- ScTe (No. 129): GGA-PBEsol resistivity from phonons at 300 K (in the basal plane) 27.59 μΩ cm, resistivity from phonons at 300 K (along c) 126.1 μΩ cm, electron-phonon coupling constant λ 0.430, electrons' mean free path at 300 K 4.614 nm
- W₃MoAl₂C₂ (No. 156), lattice fixed to that of Nb₃MoAl₂C₂: GGA-PBEsol resistivity from phonons at 300 K (in the basal plane) 34.36 μΩ cm, electron-phonon coupling constant λ 1.015, electrons' mean free path at 300 K 2.601 nm
- CuNi₂Si (No. 140), lattice fixed to that of PtNi₂Si: GGA-PBEsol resistivity from phonons at 300 K (in the basal plane) 25.78 μΩ cm, resistivity from phonons at 300 K (along c) 10.90 μΩ cm, electron-phonon coupling constant λ 0.313, electrons' mean free path at 300 K 6.928 nm
- TaNb₂Ti₂N₅ (No. 156): r²SCAN resistivity from phonons at 300 K (in the basal plane) 46.84 μΩ cm, resistivity from phonons at 300 K (along c) 284.2 μΩ cm, electron-phonon coupling constant λ 0.617, electrons' mean free path at 300 K 4.159 nm
- La3ZnN (P4/mmm): r²SCAN resistivity from phonons at 300 K (in the basal plane) 58.76 μΩ cm, resistivity from phonons at 300 K (along c) 114.6 μΩ cm, electron-phonon coupling constant λ 1.219, electrons' mean free path at 300 K 2.226 nm
- Hf4InAl (P-6m2), on the lattice of Sc4InAl: GGA-PBEsol resistivity from phonons at 300 K (in the basal plane) 76.16 μΩ cm, resistivity from phonons at 300 K (along c) 52.85 μΩ cm, electron-phonon coupling constant λ 0.615, electrons' mean free path at 300 K 2.236 nm
- Ta4V2C3 (P3m1), on the lattice of Ta4Nb2C3: GGA-PBEsol resistivity from phonons at 300 K (in the basal plane) 36.98 μΩ cm, resistivity from phonons at 300 K (along c) 37.48 μΩ cm, electron-phonon coupling constant λ 0.195, electrons' mean free path at 300 K 9.981 nm
- Ta₄SiC₂As (No. 187): r²SCAN resistivity from phonons at 300 K (in the basal plane) 20.72 μΩ cm, resistivity from phonons at 300 K (along c) 16.25 μΩ cm, electron-phonon coupling constant λ 0.319, electrons' mean free path at 300 K 10.62 nm
- Ta₄GaInC₂ (No. 187), lattice fixed to that of Ta₄GaAlC₂: r²SCAN resistivity from phonons at 300 K (in the basal plane) 14.28 μΩ cm, resistivity from phonons at 300 K (along c) 73.09 μΩ cm, electron-phonon coupling constant λ 0.386, electrons' mean free path at 300 K 7.529 nm
- ZrTa5Pt2 (P-4m2): r²SCAN resistivity from phonons at 300 K (in the basal plane) 127.8 μΩ cm, resistivity from phonons at 300 K (along c) 90.13 μΩ cm, electron-phonon coupling constant λ 0.681, electrons' mean free path at 300 K 2.897 nm
- ScZrSnC (No. 164): GGA-PBEsol (remark: doubtful) resistivity from phonons at 300 K (in the basal plane) 20.12 μΩ cm, electron-phonon coupling constant λ 0.305, electrons' mean free path at 300 K 6.928 nm
- TiV₅Sb₂ (No. 115): GGA-PBEsol (remark: doubtful) resistivity from phonons at 300 K (in the basal plane) 149.1 μΩ cm, resistivity from phonons at 300 K (along c) 120.2 μΩ cm, electron-phonon coupling constant λ 0.996, electrons' mean free path at 300 K 1.254 nm
- GaAlNAs (No. 156), external pressure of 9 GPa: GGA-PBEsol resistivity from phonons at 300 K (in the basal plane) 34.02 μΩ cm, resistivity from phonons at 300 K (along c) 43.59 μΩ cm, electron-phonon coupling constant λ 0.318, electrons' mean free path at 300 K 14.04 nm
- Ta₂Nb₃VC₃ (No. 156): r²SCAN resistivity from phonons at 300 K (in the basal plane) 26.73 μΩ cm, resistivity from phonons at 300 K (along c) 28.07 μΩ cm, electron-phonon coupling constant λ 0.219, electrons' mean free path at 300 K 11.93 nm
- TiRuCu₂ (No. 123): r²SCAN resistivity from phonons at 300 K (in the basal plane) 15.29 μΩ cm, resistivity from phonons at 300 K (along c) 12.13 μΩ cm, electron-phonon coupling constant λ 0.090, electrons' mean free path at 300 K 28.16 nm
- Ba₃Sr (No. 123): GGA-PBEsol resistivity from phonons at 300 K (in the basal plane) 39.78 μΩ cm, resistivity from phonons at 300 K (along c) 42.77 μΩ cm, electron-phonon coupling constant λ 0.255, electrons' mean free path at 300 K 8.950 nm
- TaMoRh₆ (No. 187): r²SCAN resistivity from phonons at 300 K (in the basal plane) 14.59 μΩ cm, resistivity from phonons at 300 K (along c) 14.57 μΩ cm, electron-phonon coupling constant λ 0.296, electrons' mean free path at 300 K 9.311 nm
- ZrHf₂Ru₃ (No. 123), lattice fixed to that of ZrTi₂Ru₃: r²SCAN resistivity from phonons at 300 K (in the basal plane) 4.378 μΩ cm, resistivity from phonons at 300 K (along c) 5.003 μΩ cm, electron-phonon coupling constant λ 0.139, electrons' mean free path at 300 K 43.36 nm
- Li₂In (No. 139), lattice fixed to that of Mg₂In: GGA-PBEsol resistivity from phonons at 300 K (in the basal plane) 12.21 μΩ cm, resistivity from phonons at 300 K (along c) 27.74 μΩ cm, electron-phonon coupling constant λ 0.563, electrons' mean free path at 300 K 8.897 nm
- IrCu (R-3m): GGA-PBEsol (remark: doubtful) resistivity from phonons at 300 K (in the basal plane) 11.35 μΩ cm, resistivity from phonons at 300 K (along c) 12.44 μΩ cm, electron-phonon coupling constant λ 0.442, electrons' mean free path at 300 K 5.079 nm
- LaNiSn₂Ge (No. 107): r²SCAN resistivity from phonons at 300 K (in the basal plane) 15.38 μΩ cm, resistivity from phonons at 300 K (along c) 57.24 μΩ cm, electron-phonon coupling constant λ 0.270, electrons' mean free path at 300 K 11.95 nm
- Ta₃In (No. 123), ε = +2.4% along [001], all other strain components zero: GGA-PBEsol resistivity from phonons at 300 K (in the basal plane) 22.26 μΩ cm, resistivity from phonons at 300 K (along c) 58.10 μΩ cm, electron-phonon coupling constant λ 0.325, electrons' mean free path at 300 K 6.440 nm
- Sc₅In (No. 189): r²SCAN resistivity from phonons at 300 K (in the basal plane) 177.5 μΩ cm, resistivity from phonons at 300 K (along c) 79.66 μΩ cm, electron-phonon coupling constant λ 0.517, electrons' mean free path at 300 K 1.741 nm
- NbNi2Si2 (P4/mbm): r²SCAN resistivity from phonons at 300 K (in the basal plane) 51.60 μΩ cm, resistivity from phonons at 300 K (along c) 21.09 μΩ cm, electron-phonon coupling constant λ 0.685, electrons' mean free path at 300 K 4.193 nm